Computed values

1. Au2Ga2Sn (space group P63/mmc): rev-vdW-DF2 (remark: doubtful: it includes the strain energy of another functional's geometry) formation energy from the elements -0.21 eV per atom
2. SnGe2SiS8 (space group P-4): SCAN+rVV10 (remark: doubtful: it includes the strain energy of another functional's geometry) formation energy from the elements -0.52 eV per atom
3. BaSr3Pd (space group Pm-3m): HSE06 hybrid DFT formation energy from the elements -0.32 eV per atom
4. IrPdNi4Ge4Si2 (space group I4mm): OFR2 formation energy from the elements -0.18 eV per atom
5. HfZr3S8 (space group R-3m), sheet, 1 layer: DFT-LDA formation energy from the elements -1.74 eV per atom
6. MgMn2O8 (space group P-3m1), sheet, 1 layer: r2SCAN+rVV10 formation energy from the elements -1.46 eV per atom
7. PtNi3Si4 (space group P21/m): r2SCAN+rVV10 (remark: doubtful: it includes the strain energy of another functional's geometry) formation energy from the elements -0.53 eV per atom
8. Cd4SSe2Te (space group Amm2): HSE06 hybrid DFT (remark: doubtful: it includes the strain energy of another functional's geometry) formation energy from the elements -0.68 eV per atom
9. Co2VSiGe (space group Cmcm): GGA-PBEsol formation energy from the elements -0.21 eV per atom
10. TaW3Mo4Ru4Pt4 (space group Immm): HSE06 hybrid DFT formation energy from the elements -0.27 eV per atom
11. KHBr2 (space group P63/mmc): optPBE-vdW (remark: doubtful: it includes the strain energy of another functional's geometry) formation energy from the elements -1.17 eV per atom
12. hexagonal tricopper phosphide: GGA-PBEsol formation energy from the elements -0.06 eV per atom [experiment: formation enthalpy = -152.3 kJ/mol, or -0.3946 eV/atom (298 K)]
13. K4Pt2Te3Se (space group Cm): HSE06 hybrid DFT formation energy from the elements -0.98 eV per atom
14. LiBrF4 (space group I-4): rMS-RPBEl (remark: doubtful: it includes the strain energy of another functional's geometry) formation energy from the elements -1.46 eV per atom
15. LuScS2Br2 (space group Pmm2): MS-B86bl (remark: doubtful: it includes the strain energy of another functional's geometry) formation energy from the elements -1.90 eV per atom
16. Ta4Nb4Ru (space group I4/mmm): r2SCAN meta-GGA formation energy from the elements -0.11 eV per atom
17. Ta3Ru4Al (space group P4/mmm): HSE06 hybrid DFT (remark: doubtful: it includes the strain energy of another functional's geometry) formation energy from the elements -0.69 eV per atom
18. Hf2Ta2V3C7 (space group R-3m): r2SCAN meta-GGA formation energy from the elements -0.73 eV per atom
19. CsTlTeSe2 (space group C2/m): GGA-PBEsol formation energy from the elements -0.52 eV per atom
20. Ta3Mo3Si8 (space group Amm2): MACE-MPA-0 (machine-learned potential) formation energy from the elements -0.39 eV per atom
21. HgZn4Te5 (space group R3m): PET-OMAD-S (machine-learned potential) formation energy from the elements -0.34 eV per atom
22. HfTi2VSe8 (space group P2/m): rVV10 formation energy from the elements -1.00 eV per atom
23. Pd6InSb (space group P-6m2): MACE-MPA-0 (machine-learned potential) formation energy from the elements -0.42 eV per atom
24. RbAgC2 (space group P4/mmm): r2SCAN meta-GGA formation energy from the elements 0.27 eV per atom
25. RbLi2BiCl6 (space group R-3): r2SCAN meta-GGA formation energy from the elements -1.76 eV per atom
26. Rb4ZrTiSb4 (space group I222): HSE06 hybrid DFT formation energy from the elements -0.56 eV per atom
27. Hf2TaNbO8 (space group Cmm2): r2SCAN meta-GGA formation energy from the elements -3.20 eV per atom
28. Nb6PtAl (space group Pm-3): vdW-DF (remark: doubtful: it includes the strain energy of another functional's geometry) formation energy from the elements -0.28 eV per atom
29. Fe3Ga2Ge4 (space group Cmcm): SevenNet-0 (machine-learned potential) (remark: doubtful: it relaxed to a cell whose proportions differ from the given one's by over 8%) formation energy from the elements -0.11 eV per atom
30. InGaAl8N10 (space group P4/m): DFT-LDA formation energy from the elements -1.27 eV per atom
31. CsRbSnBr6 (space group F-43m): MACE-MPA-0+D3(BJ) (machine-learned potential) formation energy from the elements -1.56 eV per atom
32. Sr2Cu2ZnO2S2 (space group I4/mmm): r2SCAN+D3(BJ)-ATM formation energy from the elements -1.71 eV per atom